{"compound": "Pt2Te2Cl3F", "space_group": "P1", "method": "rVV10", "modulus of rigidity (Hill average) [GPa]": 13.98, "VRH-averaged elastic modulus E [GPa]": 35.62, "maximum phonon frequency at Γ (simulation cell) [1/cm]": 318.2, "ν (Hill average)": 0.274}
{"compound": "Na2TiCrS4", "space_group": "P2/m, monoclinic", "method": "DFT-r2SCAN", "enthalpy of formation [eV atom⁻¹]": -1.4}
{"compound": "B2NAs", "space_group": "Pmn21, orthorhombic", "method": "OFR2", "enthalpy of formation [eV atom⁻¹]": -0.1}
{"compound": "Fe2PtPd", "space_group": "P4/mmm, tetragonal", "system": "(001) biaxial strain, ε = +2.4%", "method": "DFT-HSE06", "V/N [A^3/atom]": 14}
{"compound": "LiAlI4", "space_group": "I-4, tetragonal", "system": "(100) biaxial strain, ε = -1%", "method": "WC", "computed band gap Eg [eV]": 3.5}
{"compound": "Ga4S4TeSe", "space_group": "Imm2, orthorhombic", "method": "DFT-PBEsol", "V/N [A^3/atom]": 25}
{"compound": "Sn2PtS6", "space_group": "P-3m1", "method": "rVV10", "enthalpy of formation [eV atom⁻¹]": -0.5}
{"compound": "PdAuSn", "space_group": "I4mm, tetragonal", "method": "SevenNet-0 (machine-learned potential)", "remark": "without LO-TO splitting", "top zone-centre optical mode [1/cm]": 139}